compound, case, functional, remark, interaction energy (0.05 Å apart) [eV], interaction energy (0.07 Å apart) [eV], interaction energy (0.1 Å apart) [eV], interaction energy (0.125 Å apart) [eV], interaction energy (0.15 Å apart) [eV], interaction energy (0.2 Å apart) [eV]
isolated system of one neutral hydrogen atom and one neutral fluorine atom, "lowest electronic state found, relative to the separate atoms", scalar-relativistic Hartree-Fock, not checked against measurements, 1932.2, 1247.9, 761.5, 546.3, 408.1, 243.4